At the PBEsol on rescaled r²SCAN geometries (VASP) level, chromium interstitial at a coherent twin boundary (CTB) lying on (111) in Ge (Fd-3m) (net charge +1, measured from its minimum-energy position in the bulk) (remark: not checked against measurements) shows a site energy (0.0 Å from the fault's middle, beside 6 Ge) of -0.004 eV.